At the rev-vdW-DF2 with spin-orbit coupling level, a bilayer of α-In2Se3-type In2Te3 (fourfold side up) on α-In2Se3-type In2Te3 (fourfold side down) in AbBcA BcAaB stacking (stacking sequence read from the bottom up, capital letters denote anions) (remark: not checked against measurements; a layer's own planes slip at some shifts, so it may keep its form only by symmetry) shows a valence band maximum relative to the vacuum above (at Γ) of -4.620 eV, a share of the valence band maximum on layer 1 from the bottom of 50 %, a share of the valence band maximum on layer 2 from the bottom of 50 %, a conduction band minimum relative to the vacuum above (at Γ) of -4.374 eV, a share of the conduction band minimum on layer 1 from the bottom of 50 % and a share of the conduction band minimum on layer 2 from the bottom of 50 %.

At the rev-vdW-DF2 level, parallel bilayer GaSe with AbbA BccB stacking (ε_biaxial = +2%, registry given bottom first, anions in caps) (remark: not checked against measurements) shows a valence band maximum relative to the vacuum above of -5.612 eV and a conduction band minimum relative to the vacuum above of -4.652 eV.

At the optB86b-vdW level, a bilayer of ZrSSe (Se-Zr-S from the bottom) on HfSe2 in AbC AbC stacking (sites lettered from the bottom, anions in capitals, strained to a common lattice) (remark: not checked against measurements) shows a valence band maximum relative to the vacuum above of -5.617 eV and a conduction band minimum relative to the vacuum above of -5.311 eV.

At the r2SCAN meta-GGA level, an NbOI2-type monolayer of TaOBrI (Br and I on alternate bridges, with the metals paired across Br) (relaxed from a polar start) (remark: not checked against measurements; it has no polar well) shows a valence band maximum relative to the vacuum above of -5.547 eV and a conduction band minimum relative to the vacuum above of -4.412 eV.

According to HSE06 on r²SCAN+rVV10 geometries, a monolayer of HfOF2 isostructural with NbOI2 (initialized with a polar distortion and relaxed) (remark: not checked against measurements; it has no polar well; another form is lower than the polar one) has a valence band maximum relative to the vacuum above (at Γ) of -7.803 eV and a conduction band minimum relative to the vacuum above (at Γ) of -2.529 eV.

At the rev-vdW-DF2 with spin-orbit coupling level, a 5-layer stack of InSe in AbbA BccB CaaC BccB AbbA stacking (stacking sequence read from the bottom up, capital letters denote anions) (remark: not checked against measurements) shows a valence band maximum relative to the vacuum above (at 0.12 of the way from Γ to K) of -5.557 eV, a share of the valence band maximum on layer 1 from the bottom of 12 %, a share of the valence band maximum on layer 2 from the bottom of 24 %, a share of the valence band maximum on layer 3 from the bottom of 29 %, a share of the valence band maximum on layer 4 from the bottom of 24 % and a share of the valence band maximum on layer 5 from the bottom of 12 %.

At the rev-vdW-DF2 level, a BP–WSSe bilayer in AbA Ba stacking, with BP on the S face of WSSe (Se-W-S from the bottom) (anion positions in capital letters, lowest plane first, strained to remove the lattice mismatch) (remark: not checked against measurements) shows a valence band maximum relative to the vacuum above of -5.350 eV and a conduction band minimum relative to the vacuum above of -4.377 eV.

At the rev-vdW-DF2 with spin-orbit coupling level, bilayer ZnI2 with CdI2-type layers stacked antiparallel in AbC AcB order (stacking sequence read from the bottom up, capital letters denote anions) (remark: not checked against measurements) shows a valence band maximum relative to the vacuum above (at Γ) of -5.862 eV, a share of the valence band maximum on layer 1 from the bottom of 59 %, a share of the valence band maximum on layer 2 from the bottom of 41 %, a conduction band minimum relative to the vacuum above (at M) of -4.345 eV, a share of the conduction band minimum on layer 1 from the bottom of 38 % and a share of the conduction band minimum on layer 2 from the bottom of 62 %.